DFT results

At the DFT-LDA level, Ga4 In2 S1 Se2 Te3 (Cm) (remark: doubtful: it includes the strain energy of another functional's geometry) shows an energy of mixing ΔE$_{mix}$ (reference states: InGa$_{2}$Te$_{2}$Se and InGa$_{2}$S$_{2}$Se, both in space group Cm) of 13.84 meV atom⁻¹.